{"formula": "Mn6Co4Al5", "sg": "I4/mmm", "xc": "r2SCAN", "remark": "the magnetic order is undecided", "net magnetization [μB per atom]": 0.00}
{"formula": "trigonal La2Mn2Co13Br2", "sg": "P321", "xc": "r2SCAN", "remark": "the magnetic order is undecided", "net magnetization [μB per atom]": 1.51}